Cs₂WO₃ (P6̄2c, no. 190) by DFT-PBEsol => Debye temperature from elastic wave velocities 129.8 K
Mg₂CuScS₄ (I4̄2m, no. 121) by DFT-PBEsol => Debye temperature from elastic wave velocities 291.9 K